First-principles data

compound; symmetry; method; calculated electronic band gap [eV]; measured
WO3; No. 221; GW (G0W0@PBE); 1.14; WO3 (γ, monoclinic I): band gap 2.6 eV (298 K)